Computed values

Formula	Space group	Method	Volume per atom [A^3/atom]
Zr₃SnN	Cmcm	r²SCAN	18.4